DFT results

At the B3LYP-D4/C-PCM with no outer waters level, the aqueous [Mn(HO2)(OH)(H2O)4] complex (octahedral, sextet, ligand bound by 1 O, protonated at O; ligand, in any protonation state: peroxide) shows a Mn–O(ligand) bond length of 2.121 Å, a Mn–O(hydroxide) bond distance of 2.019 Å, a min. Mn–water bond length of 2.289 Å and a maximum Mn–O(water) bond length of 2.362 Å.